At the r²SCAN+U level, Li3AlMo2O6 in R3m shows an absolute value of the spin polarization at EF of 0.0 %.
According to r²SCAN, CaFeO3 in Pnma (remark: the magnetic order is undecided) has an absolute value of the spin polarization at EF of 2 %.
According to r²SCAN, ThIr3B2 in P6/mmm has an absolute value of the spin polarization at EF of 11 %.
At the r²SCAN level, ScCoGe in Pnma shows an absolute value of the spin polarization at EF of 26 %.
At the r²SCAN level, Li2NiN in P6/mmm shows an absolute value of the spin polarization at EF of 4 % and an E(lowest non-FM order) − E(FM) of 0.0 meV per magnetic atom.
At the r²SCAN level, La2CeAs3 in P-3m1 shows an absolute value of the spin polarization at EF of 0.0 %.
According to r²SCAN, CoFe2Se4 in C2/m has an absolute value of the spin polarization at EF of 35 %.
According to r²SCAN, V5S4 in I4/m (remark: the magnetic order is undecided) has an absolute value of the spin polarization at EF of 7 %.